Simulation summary

Q: What does GGA-PBE give for V4HfCN4 [R3m, #160]?
A: The DOS within ~0.2 eV of E_F is 0.665 states/eV per atom.

Task: estimate the r2SCAN meta-GGA result for Pt [Fm-3m, #225].
Answer: DOS within ~0.2 eV of E_F 1.785 states/eV per atom and ⟨v_F⟩ 4.239 10⁵ m/s

Q: What does revPBE give for TiSi [Cmmm, #65]?
A: The DOS within ~0.2 eV of E_F is 0.594 states/eV per atom and the ⟨v_F⟩ is 4.322 10⁵ m/s.

Task: estimate the rSCAN result for TiNiCoAl [P4mm, #99] (lattice parameters set to TiRhCoAl values).
Answer: DOS within ~0.2 eV of E_F 0.440 states/eV per atom, ⟨v_F⟩ 4.229 10⁵ m/s, spin polarisation in the vicinity of the Fermi level 34.54 % and maximum local spin moment 1.309 μ_B